Calculated properties

Formula	Symmetry	Case	Method	Remark	Result
monoclinic ZrO2	P21/c	C on O's site next to interstitial H, charge +1, at a 3-fold site of O, C1 symmetry	PBEsol at r2SCAN's lattice	-	hydrogen–carbon bond distance in the defect center 1.107 angstrom
gaseous AlH(SH)⁺	-	singlet, cation of: hydrido(sulfanyl)aluminium	ωB97X-D3(BJ)	-	aluminum–hydrogen distance (centre to ligand) 1.546 angstrom; d(Al–S) 2.098 angstrom; H–Al–S valence angle 179 °
a-InGaZnO₄	-	O atom (bonded to 2 In and 1 Zn; 3.70 Å from the defect) at an O vacancy holding one H (charge +1; as H on metal; the missing O was bonded to 3 In; nearest metals In at 2.0 Å, In at 2.1 Å, In at 2.3 Å, Zn at 3.1 Å and In at 3.1 Å)	r2SCAN meta-GGA	such values missed their lab check; a learned potential made the glass	¹⁷O quadrupole coupling constant (C_Q) 3.17 MHz; quadrupole asymmetry parameter η 0.16
isolated neutral Kr–Nb atom pair	-	pair energy minus the sum of the isolated-atom energies, lowest state found	scalar-relativistic CCSD(T)	not checked against measurements	pair potential V(r) at r = 0.9 Å 297.5 eV; pair potential V(r) at r = 1 Å 196.7 eV; pair potential V(r) at r = 1.1 Å 131.3 eV; pair potential V(r) at r = 1.2 Å 88.73 eV; pair potential V(r) at r = 1.3 Å 60.00 eV; pair potential V(r) at r = 1.4 Å 40.90 eV
m-HfO₂	-	Zr_Hf–v_O complex, 3-fold Hf-coordinated O site, mean distance 2.08 Å, total magnetic moment 1 μB for q = +1 and 0 μB for q = 0, metastable configuration for q = 0	r2SCAN meta-GGA	such values missed their lab check	reorganization energy in charge state +1, from the optimized geometry of charge state 0 0.97 eV; mean number of phonons emitted (Huang–Rhys factor) on relaxing in charge state +1 from the charge 0 geometry 30; ħω_eff, charge state q = +1, along the +1/0 configuration coordinate 26 meV; reorganization energy in charge state 0, from the optimized geometry of charge state +1 0.89 eV; mean number of phonons emitted (Huang–Rhys factor) on relaxing in charge state 0 from the charge +1 geometry 29; ħω_eff, charge state q = 0, along the +1/0 configuration coordinate 24 meV
C-decorated bcc Mo Σ3(110) twist GB	-	0.84 nm² per solute atom	DFT (PBEsol)	only its sign in r2SCAN was checked against measurements	Rice-Wang embrittlement energy per solute atom, signed negative for embrittlers and positive for cohesion enhancers, solute at its lowest-energy site on either fracture surface -0.36 eV
amorphous In-Ga mixed oxide with a molar In-to-Ga ratio of 2:1	-	O atom (bonded to 3 In and 1 Ga at 1.83 to 2.49 Å), sample 1, generated by quenching, no defect introduced	HSE06 on r2SCAN geometries	such values missed their lab check; a learned potential made the glass	¹⁷O quadrupole coupling constant (C_Q) 4.11 MHz
reaction RhCp(CO)2* → Rh(CO)2* + (Cp)* on Rh(111) precovered with 1.9 (Cp) per nm²	-	surface cell area 1.57 nm²	rev-vdW-DF2	this method missed its lab check on clean surfaces' barriers; DFT didn't follow the whole path; the clean surface's value is doubtful; it binds differently on the clean surface	coverage-induced shift of the transition-state energy from its clean-surface value, both relative to the gas phase 0.48 eV
(001) silicon with a nitrided SiO₂ dielectric	-	regular Si-Si bond with added H (charge +1; 1.2 Å into the Si from the interface; nearest its centre are H at 0.1 Å, Si at 1.7 Å and Si at 1.7 Å) in a stack	PBEsol on HSE06 geometries	atoms' shifts narrowly missed their lab check; one small model of the interface	defect-induced initial-state ΔE_B(Si 2p) for one atom at a distance of 3.2 Å from the defect center 0.53 eV; defect-induced initial-state ΔE_B(Si 2p) for one atom at a distance of 3.3 Å from the defect center 0.46 eV; defect-induced initial-state ΔE_B(Si 2p) for one atom at a distance of 3.4 Å from the defect center 0.46 eV; defect-induced initial-state ΔE_B(Si 2p) for one atom at a distance of 3.5 Å from the defect center 0.52 eV; defect-induced initial-state ΔE_B(Si 2p) for one atom at a distance of 3.8 Å from the defect center 0.37 eV; defect-induced initial-state ΔE_B(N 1s) for one atom at a distance of 4.0 Å from the defect center 0.41 eV
RuAl	Pm-3m	N trapped at a vacancy of Ru, N next to 2 Al and 3 Ru, including the vacancy's formation, N taken from NH3 with release of H2, removed Ru referred to the pure element	PBEsol on rescaled r2SCAN geometries	not checked against measurements	solution energy without ZPE correction 3.08 eV; ΔE_sol (with r2SCAN ZPE correction) 2.68 eV
Cl/β-Si₃N₄(101̄0) (3.0 adatoms per nm² on the initially bare surface)	-	1.32 nm² surface cell	r2SCAN+rVV10	a rebuilt layer, which a real surface needn't reach; from a provisional projection	average ICOHP of the Cl-Si bonds for added Cl coordinated to 1 Si -7.85 eV; ICOBI bond index of the Cl–Si bonds, averaged over added Cl with Si coordination number 1 0.89
aqueous reaction of [Ga(OH)₃-NH₂]⁻, a cluster representing GaN in basic solution, with HF₂⁻ to cleave the Ga-N bond	-	3 additional explicit waters, etchant concentration 1 mol/L, via initial coordination of the entering group to the metal	ωB97M-V/SMD//B3LYP-D4	this method missed its lab check; continuum solvation is poor at so high a charge; includes the metal's uptake of water; the metal may hold too few waters	free energy of the pre-reaction complex with respect to the isolated reactants at 25 °C -33.6 kJ mol⁻¹; free energy of the Ga–F bond-forming transition state TS1 relative to the isolated reactants at 25 °C -18.5 kJ mol⁻¹; ΔG of the intermediate vs. separated reactants (bond intact, new ligand other than H2O on the metal, 25 °C) -47.9 kJ mol⁻¹; Gibbs free energy of TS2 (Ga–N bond cleavage) relative to the separated reactants at 25 °C -32.0 kJ mol⁻¹; Gibbs free energy of the product complex relative to the separated reactants at 25 °C -36.8 kJ mol⁻¹
gas-phase reaction CH3F → CH2F + H	-	-	a collision-limit estimate on ωB97M-V//PBE0-D3(BJ) with Lindemann falloff	not checked against measurements	log10 of the upper limit to the rate constant in s⁻¹ at 300 °C in 100 Pa of N₂ -24.9
clean ruthenium (0001) surface	-	reaction RuO4 → RuO3* + O* at a full inhibitor layer of trimethylamine (bound by NMe3 → C3H8N* + ½ H2; 3.2 per nm²), 1.57 nm² supercell, gas pressure 10 Pa	transition-state theory on optB88-vdW//r2SCAN+rVV10	not checked against measurements; from a constrained structure, not a true saddle; with estimated vibrations	lg(r_net / s⁻¹) per site, competing pathways excluded, T = 150 °C 4.1; lg(r_net / s⁻¹) per site, competing pathways excluded, T = 250 °C 3.6; lg(r_net / s⁻¹) per site, competing pathways excluded, T = 350 °C 3.1
a-SiO₂ (4.1 OH/nm²)	-	reaction O-H* + InMe3 → O-InMe2* + CH4 (InMe3 = trimethylindium), 1.45 nm² supercell	optB88-vdW//r2SCAN+rVV10	r2SCAN+rVV10 missed its lab check on barriers; one patch of a glass that a learned potential made; the slab has a lower form	activation energy from the adsorbed state 0.14 eV; transition-state energy relative to the separated reactants -0.67 eV
Cu3Al	Pmmn	interstitial Al, with the a axis shorter than b	RPBE + defect scattering theory	not checked against measurements; may not be converged with the cell's size; a host atom left its site as it relaxed; may depend on the cell's size; another form has nearly the same energy	direction-averaged residual resistivity per atomic percent in the dilute limit 7.60 μΩ cm per at.%
Br-covered Ag(111) (3.5 Br atoms per nm² on the terrace)	-	etch step *AgBr + *Br → AgBr2(g) (the Ag is an adatom, and takes Br from the terrace), 1.15 nm² surface cell	r2SCAN+rVV10	not checked against measurements; another form of the site takes a further ligand with no barrier	kinetic barrier 0.03 eV; reverse activation barrier relative to the adsorbed products 0.08 eV
MgO	No. 225	primary knock-on magnesium atom, 184-atom simulation box at 0 K, one trajectory at recoil energy 35.7 eV, 6 bonded O neighbours, knock-on direction tilted approx. 3° from [110] and 43° from the direction towards one of them, Mg atom 3.0 Å forward along the recoil axis and 0.1 Å off it	RPBE on r2SCAN geometries	not checked against measurements	highest potential energy of any trajectory frame, referenced to the ideal crystal 22.99 eV
inward O diffusion at Cu(111)	-	θ_O = 2.0 atoms/nm², lowest surface minimum → lowest subsurface minimum ≤ 2.15 Å deep	RPBE on rescaled rev-vdW-DF2 geometries	-	E_a (overall, without ZPE) 1.45 eV
the reaction CO2* → CO* + O* on Al-terminated θ-CuAl2(001)	-	-	harmonic transition-state theory on optB88-vdW//rev-vdW-DF2	the same calculation in rev-vdW-DF2 missed its lab check on barriers; the surface itself rearranges; the saddle is mainly another motion than the bond's breaking	lg(k_fwd/s⁻¹) at 200 °C 8.5; lg(k_fwd/s⁻¹) at 300 °C 9.3; lg(k_fwd/s⁻¹) at 400 °C 9.8; log10 of the site-normalized backward rate constant in s⁻¹ at unit coverages, 300 °C 1.7; log10 of the reaction probability per incident gas molecule at 300 °C 0.0
alpha-Ga₂O₃	-	Ag_Ga, each chemical potential set to the energy per atom of the pure element	HSE06 hybrid DFT	not checked against measurements	E_f(q = -2, E_F = E_VBM) 12.29 eV
Co solute at the Σ9 (114)[11̄0] STGB in bcc W	-	substituted for W, areal solute concentration 2.35 atoms/nm²	r2SCAN + Landauer transport	this method missed its lab check on pure metals' clean boundaries; the functionals differ widely on the added resistance; what a magnetic solute adds depends strongly on the functional; the functionals differ on the solute's moment; may not be converged	spin-up resistance-area product 2.81 fΩ m²; spin-down areal resistance 2.52 fΩ m²
interstitial molecular O₂ in amorphous indium gallium oxide (In:Ga = 3:1)	-	at a site beside a void where it rests at charge 0 as a triplet O2 molecule, with O bonded to In at 2.57 Å, and O bonded to In at 2.47 Å	r2SCAN meta-GGA	a learned potential made the glass; not checked against measurements, and a related check on crystals missed; one site in one model	correlation energy U 0.08 eV
Gd-substituted wurtzite GaN (8.33% cation-site substitution)	-	(0001) film, ε_xx = ε_yy = -3%, single SQS cell (Ga₄₄Gd₄N₄₈), single ferroelectric domain	r2SCAN meta-GGA	not checked against measurements	piezoelectric coefficient e33 0.46 C/m²; piezoelectric coefficient e31 -0.68 C/m²; piezoelectric coefficient e15 -0.48 C/m²; clamped-film piezoelectric coefficient e31,f -0.82 C/m²
Si	No. 227	isotropic in-plane tensile strain, (110) orientation, out-of-plane lattice spacing optimized	DFT (PBEsol)	not checked against measurements	first-peak true stress of the perfect crystal in biaxial tension 17.8 GPa; biaxial engineering strain at peak stress 18 %
α-Al₂O₃(0001), hydroxylated, 15.3 bridging OH groups/nm²	-	reaction O-H* + SiMe3(OEt) → O-SiMe3* + EtOH (first ligand exchange), 1.37 nm² surface cell	ωB97M-V//r2SCAN+rVV10	not checked against measurements	adsorption energy prior to reaction, negative for binding -0.88 eV; E(separated products) − E(separated reactants) 1.49 eV; reaction energy at the most stable site found, from separated reactants to separated products -0.12 eV; reaction energy from separated reactants to adsorbed products, before desorption 0.79 eV; ΔE_des of the gaseous product 0.70 eV
TiN(111), with a full layer of O in the places of the next N, and H on one O in three	-	C atom (in C4H12N, which has no bond to the surface; bonded to 3 H and C) of reacted BuNH2 (turned into C4H12N (with H from the slab, with no bond to the surface)), coverage 1.08 per nm²	PBEsol ΔSCF on r2SCAN+rVV10 geometries	its lab check passed, but had no case like this; an idealized termination; other products may be lower; the hole is probably overscreened in this small cell; a charge-transfer final state, so the main line may lie higher	carbon 1s electron binding energy below the Fermi level after calibration against a single experimental peak 286.16 eV
InGaZnO₄ (space group R3m) doped with 1.4×10²¹ cm⁻³ Si on 11.1% of the Zn sites	-	Ga/Zn layer-ordered crystal, periodic neutral dopants, pristine r2SCAN cell, no SOC	r2SCAN meta-GGA	not checked against measurements	Fermi energy E_F above the conduction-band minimum (CBM) 1.863 eV
bond cleavage in CH₂NH* yielding CH₂N* + H* on ε-TaN(101̄1) terminated by N atoms	-	-	rev-vdW-DF2	not checked against measurements	reaction energy relative to isolated adsorbed species, without coadsorbate interactions -0.37 eV
interstitial O near the a-SiO₂/a-InGaZnO₄ interface (model 2)	-	1.1 Å deep in a-InGaZnO₄ from interface 2, coordination 2 In + 1 Zn (q = +2), 2 In + 1 Zn (q = -2)	TASK	one site in one model; the defect moves or rebonds away from this site; the same calculation in HSE06 missed its lab check	effective correlation energy U for defect charge q = +1 0.69 eV
BaIr₂P₂	No. 139	r2SCAN-optimized geometry	LAK	-	Sharvin conductance per unit area through the (001) plane 0.459 ×10¹⁵ S/m²; Sharvin conductance per unit area through the (100) plane 0.510 ×10¹⁵ S/m²; Sharvin conductance per unit area through the (110) plane 0.502 ×10¹⁵ S/m²; Sharvin conductance per unit area through the (101) plane 0.510 ×10¹⁵ S/m²; Sharvin conductance per unit area through the (111) plane 0.504 ×10¹⁵ S/m²
amorphous SiBCN containing 8 atomic percent hydrogen (modeled as Si₂₈B₂₄N₅₄C₈H₁₀)	-	reaction Si-C + H2O → Si-OH + H-C of one molecule with one Si-C bond, one bond chosen as representative, 1.9 Å long, coordination 2 N + 2 C at the attacked Si and 2 B + 2 Si at the leaving C, angles to the bond at that C 95°, 115°, 130°	PBE0-D3(BJ) on r2SCAN+rVV10 geometries	barely checked against measurements; the glass is a bond-switching model; other bonds change too; this glass's gap and easiest reactions may be those of defects; probably about 0.2 eV too low, to judge by coupled cluster on molecules; the attacked bond doesn't fully break	TS energy (relative to the isolated molecule and bare glass) 2.27 eV; reaction barrier measured from the molecule's most stable state beside the bond 2.55 eV